First-principles data

We ran r2SCAN meta-GGA on O18Sr5V6 (space group No. 7) and found that its ρ_calc is 4.13 g/cm3, its energy above the convex hull of competing phases is 118 meV/atom and its atomization energy per atom is 5.93 eV atom⁻¹. When Ag3B2 (space group No. 14) is calculated with r2SCAN meta-GGA, the ρ_calc is 8.68 g/cm3, the energy above the convex hull of competing phases is 96 meV/atom, the atomization energy per atom is 4.10 eV atom⁻¹ and the density of states at the Fermi level is 0.21 per eV per atom. We ran r2SCAN meta-GGA on SrRu2SiBi2 (space group R-3m) and found that its ρ_calc is 8.86 g/cm3, its energy above the convex hull of competing phases is 398 meV/atom, its atomization energy per atom is 4.11 eV atom⁻¹ and its density of states at the Fermi level is 0.72 per eV per atom. When Cu3O6V (space group No. 2) is calculated with r2SCAN meta-GGA, the ρ_calc is 5.02 g/cm3, the energy above the convex hull of competing phases is 33 meV/atom and the atomization energy per atom is 4.66 eV atom⁻¹. When CuNiO3Zn (space group No. 14) is calculated with r2SCAN+U, the ρ_calc is 6.46 g/cm3 and the energy above the convex hull of competing phases is 87 meV/atom. We ran r2SCAN meta-GGA on AlMnSn (space group No. 63) and found that its ρ_calc is 6.14 g/cm3, its energy above the convex hull of competing phases is 185 meV/atom, its atomization energy per atom is 3.39 eV atom⁻¹ and its density of states at the Fermi level is 0.45 per eV per atom. When GaHf3In2 (space group No. 107) is calculated with r2SCAN meta-GGA, the ρ_calc is 11.09 g/cm3, the energy above the convex hull of competing phases is 40 meV/atom, the atomization energy per atom is 4.79 eV atom⁻¹ and the density of states at the Fermi level is 0.52 per eV per atom. We ran r2SCAN meta-GGA on Ba2O6Ru (space group No. 8) and found that its ρ_calc is 5.76 g/cm3, its energy above the convex hull of competing phases is 4 meV/atom, its atomization energy per atom is 4.98 eV atom⁻¹ and its density of states at the Fermi level is 0.34 per eV per atom.